DFT results

r2SCAN meta-GGA predicts that a-Hf0.37Zr0.33Sr0.3O0.832N0.578 (remark: a learned potential made the glass) has a static dielectric constant of 19.945.